Simulation summary

- Ag2CaTe2 (P-3m1): HSE06 with spin–orbit coupling thermoelectric power of the undoped crystal at 900 K with density-of-states scattering -842 μV K⁻¹
- Ag2GeHgS2Te2 (Fmm2): HSE06 with spin–orbit coupling thermoelectric power of the undoped crystal at 300 K with density-of-states scattering -728 μV K⁻¹, thermoelectric power of the undoped crystal at 600 K with density-of-states scattering -358 μV K⁻¹, thermoelectric power of the undoped crystal at 900 K with density-of-states scattering -231 μV K⁻¹
- AgHgSbSe2 (P2_1/m): HSE06 with spin–orbit coupling thermoelectric power of the undoped crystal at 300 K with density-of-states scattering 504 μV K⁻¹, thermoelectric power of the undoped crystal at 600 K with density-of-states scattering 284 μV K⁻¹, thermoelectric power of the undoped crystal at 900 K with density-of-states scattering 185 μV K⁻¹
- Bi5LaO9 (Cm): r2SCAN with spin–orbit coupling thermoelectric power of the undoped crystal at 900 K with density-of-states scattering -721 μV K⁻¹
- hexagonal In2S4Zn (P-3m1): HSE06 with spin–orbit coupling thermoelectric power of the undoped crystal at 600 K with density-of-states scattering -813 μV K⁻¹, thermoelectric power of the undoped crystal at 900 K with density-of-states scattering -548 μV K⁻¹
- HgSeSn (P3m1): r2SCAN with spin–orbit coupling (remark: The undoped crystal's own electrons and holes change the coefficient by 10 μV/K or more up to 10²⁰ per cm³ at 300 K, up to 10²¹ at 600 K and up to 10²¹ at 900 K, and the second set's often at heavier doping and lower temperature too. Those values, of which some even have their sign reversed, hang on the overlap, and on giving electrons and holes the same relaxation time. r2SCAN can close a real gap. HSE06 gives these bands no gap) thermoelectric power of the undoped crystal at 300 K with density-of-states scattering -10 μV K⁻¹, thermoelectric power of the undoped crystal at 600 K with density-of-states scattering -7 μV K⁻¹, thermoelectric power of the undoped crystal at 900 K with density-of-states scattering -2 μV K⁻¹
- Al2SbP (P-4m2): HSE06 with spin–orbit coupling thermoelectric power of the undoped crystal at 600 K with density-of-states scattering -162 μV K⁻¹, thermoelectric power of the undoped crystal at 900 K with density-of-states scattering -251 μV K⁻¹
- AgCd2GaTe4 (I-42m): r2SCAN with spin–orbit coupling (remark: The undoped crystal's own electrons and holes change the coefficient by 10 μV/K or more up to 10¹⁸ per cm³ at 900 K, and the second set's often at heavier doping and lower temperature too. Those values hang on the gap, and on giving electrons and holes the same relaxation time. r2SCAN usually makes a gap too narrow. HSE06 gives these bands a gap of 1.18 eV) thermoelectric power of the undoped crystal at 600 K with density-of-states scattering -663 μV K⁻¹, thermoelectric power of the undoped crystal at 900 K with density-of-states scattering -438 μV K⁻¹
- Mo3Te3Tl (P6_3/m): r2SCAN with spin–orbit coupling (remark: The undoped crystal's own electrons and holes change the coefficient by 10 μV/K or more up to 10²⁰ per cm³ at 300 K, up to 10²⁰ at 600 K and up to 10²⁰ at 900 K, and the second set's often at heavier doping and lower temperature too. Those values, of which some even have their sign reversed, hang on the overlap, and on giving electrons and holes the same relaxation time. r2SCAN can close a real gap. HSE06 gives these bands no gap) thermoelectric power of the undoped crystal at 300 K with density-of-states scattering 28 μV K⁻¹, thermoelectric power of the undoped crystal at 600 K with density-of-states scattering 20 μV K⁻¹, thermoelectric power of the undoped crystal at 900 K with density-of-states scattering 19 μV K⁻¹
- Bi2FO4Y (P4/mmm): r2SCAN with spin–orbit coupling thermoelectric power of the undoped crystal at 900 K with density-of-states scattering -862 μV K⁻¹
- AlHfIrRu (F-43m): r2SCAN with spin–orbit coupling (remark: The undoped crystal's own electrons and holes change the coefficient by 10 μV/K or more up to 10¹⁹ per cm³ at 300 K, up to 10¹⁹ at 600 K and up to 10²⁰ at 900 K, and the second set's often at heavier doping and lower temperature too. Those values, of which some even have their sign reversed, hang on the gap, and on giving electrons and holes the same relaxation time. HSE06 gives these bands a gap of 0.49 eV) thermoelectric power of the undoped crystal at 300 K with density-of-states scattering 136 μV K⁻¹, thermoelectric power of the undoped crystal at 600 K with density-of-states scattering 88 μV K⁻¹, thermoelectric power of the undoped crystal at 900 K with density-of-states scattering 78 μV K⁻¹
- Ba3Ge2Mg (Ibam): r2SCAN with spin–orbit coupling (remark: The undoped crystal's own electrons and holes change the coefficient by 10 μV/K or more up to 10¹⁹ per cm³ at 600 K and up to 10²⁰ at 900 K, and the second set's often at heavier doping and lower temperature too. Those values, of which some even have their sign reversed, hang on the gap, and on giving electrons and holes the same relaxation time. r2SCAN usually makes a gap too narrow. HSE06 gives these bands a gap of 0.46 eV) thermoelectric power of the undoped crystal at 300 K with density-of-states scattering -396 μV K⁻¹, thermoelectric power of the undoped crystal at 600 K with density-of-states scattering -246 μV K⁻¹, thermoelectric power of the undoped crystal at 900 K with density-of-states scattering -171 μV K⁻¹
- OSe3Te (P1): HSE06 with spin–orbit coupling thermoelectric power of the undoped crystal at 900 K with density-of-states scattering -262 μV K⁻¹
- TiPtSi (F-43m): r2SCAN with spin–orbit coupling (remark: The undoped crystal's own electrons and holes change the coefficient by 10 μV/K or more up to 10¹⁹ per cm³ at 900 K, and the second set's often at heavier doping and lower temperature too. Those values hang on the gap, and on giving electrons and holes the same relaxation time. HSE06 gives these bands a gap of 1.55 eV) thermoelectric power of the undoped crystal at 600 K with density-of-states scattering -634 μV K⁻¹, thermoelectric power of the undoped crystal at 900 K with density-of-states scattering -424 μV K⁻¹
- MoS6W2 (P3m1): HSE06 with spin–orbit coupling thermoelectric power of the undoped crystal at 900 K with density-of-states scattering 177 μV K⁻¹
- c-Hf3N4: HSE06 with spin–orbit coupling thermoelectric power of the undoped crystal at 900 K with density-of-states scattering -758 μV K⁻¹
- Ba3AsN (P63/mmc): r2SCAN with spin–orbit coupling (remark: The undoped crystal's own electrons and holes change the coefficient by 10 μV/K or more up to 10¹⁸ per cm³ at 900 K, and the second set's often at heavier doping and lower temperature too. Those values hang on the gap, and on giving electrons and holes the same relaxation time. r2SCAN usually makes a gap too narrow. HSE06 gives these bands a gap of 1.40 eV) thermoelectric power of the undoped crystal at 600 K with density-of-states scattering 436 μV K⁻¹, thermoelectric power of the undoped crystal at 900 K with density-of-states scattering 204 μV K⁻¹
- AsBaMgPSr (Cmc2_1): HSE06 with spin–orbit coupling thermoelectric power of the undoped crystal at 900 K with density-of-states scattering -707 μV K⁻¹
- skippenite (Bi2Se2Te) (R-3m): HSE06 with spin–orbit coupling thermoelectric power of the undoped crystal at 300 K with density-of-states scattering -329 μV K⁻¹, thermoelectric power of the undoped crystal at 600 K with density-of-states scattering -164 μV K⁻¹, thermoelectric power of the undoped crystal at 900 K with density-of-states scattering -110 μV K⁻¹
- CuP3Si2 (Imm2): r2SCAN with spin–orbit coupling (remark: The undoped crystal's own electrons and holes change the coefficient by 10 μV/K or more up to 10²⁰ per cm³ at 300 K, up to 10²⁰ at 600 K and up to 10²⁰ at 900 K, and the second set's often at heavier doping and lower temperature too. Those values, of which some even have their sign reversed, hang on the overlap, and on giving electrons and holes the same relaxation time. r2SCAN can close a real gap. HSE06 gives these bands a gap of 0.27 eV) thermoelectric power of the undoped crystal at 300 K with density-of-states scattering -25 μV K⁻¹, thermoelectric power of the undoped crystal at 600 K with density-of-states scattering -17 μV K⁻¹, thermoelectric power of the undoped crystal at 900 K with density-of-states scattering -8 μV K⁻¹
- Cu2HgS3SeSn (Cm): r2SCAN with spin–orbit coupling (remark: The undoped crystal's own electrons and holes change the coefficient by 10 μV/K or more up to 10¹⁹ per cm³ at 300 K, up to 10²⁰ at 600 K and up to 10²⁰ at 900 K, and the second set's often at heavier doping and lower temperature too. Those values, of which some even have their sign reversed, hang on the gap, and on giving electrons and holes the same relaxation time. r2SCAN usually makes a gap too narrow. HSE06 gives these bands a gap of 0.62 eV) thermoelectric power of the undoped crystal at 300 K with density-of-states scattering -70 μV K⁻¹, thermoelectric power of the undoped crystal at 600 K with density-of-states scattering -48 μV K⁻¹, thermoelectric power of the undoped crystal at 900 K with density-of-states scattering -38 μV K⁻¹
- BeZnSi2As4 (I-4): r2SCAN with spin–orbit coupling thermoelectric power of the undoped crystal at 900 K with density-of-states scattering 43 μV K⁻¹
- As3Mg2PSi2 (C2): r2SCAN with spin–orbit coupling thermoelectric power of the undoped crystal at 900 K with density-of-states scattering -712 μV K⁻¹
- BiS2Tl (R-3m): HSE06 with spin–orbit coupling thermoelectric power of the undoped crystal at 300 K with density-of-states scattering -92 μV K⁻¹, thermoelectric power of the undoped crystal at 600 K with density-of-states scattering -66 μV K⁻¹, thermoelectric power of the undoped crystal at 900 K with density-of-states scattering -58 μV K⁻¹